Simulation summary

Calculations on a surface Zr atom (bonded to 6 O, and to S of the adsorbate; 1.8 Å below the adsorbate-free surface's top heavy atom; one of 2 alike) beside reacted H2S (split into SH (on Zr) and H (on O)) on hydroxylated (-111) face of monoclinic-phase ZrO<sub>2</sub> bearing 4.5 bridging OH groups per square nanometer (areal coverage of 0.75 per square nanometer) with r2SCAN ΔSCF on r2SCAN+rVV10 geometries (remark: its lab check passed, but had no case like this; other products may be lower; less sure for a transition metal in a compound) yield a core-level Zr 3d5/2 binding-energy shift (relative to the substrate's own line) of -0.02 eV, an initial-state part of the Zr 3d5/2 shift (relative to the substrate's own line) of 0.02 eV and a final-state (screening) part of the Zr 3d5/2 shift (relative to the substrate's own line) of -0.04 eV.